Scandium at the silicon position next to titanium at the silicon position (Sc(Si)–Ti(Si)) in 4H-carborundum (4H polytype, charge 0, spin 1/2, on the quasi-cubic site of Si and the quasi-cubic site of Si, about C1 symmetry, nucleus: Ti with 4 C at 1.93 to 2.02 Å, part of the defect, 5.13 Å from the atom with the most spin) was studied in r²SCAN on HSE06 geometries (remark: transition-metal guests' couplings missed their lab check; in a test radical the isotropic part was over 25% off the all-electron value), where its A_iso(⁴⁷Ti) equals -0.22 MHz and its A_dip(⁴⁷Ti) (A∥ = A_iso + 2A_dip) equals 0.03 MHz.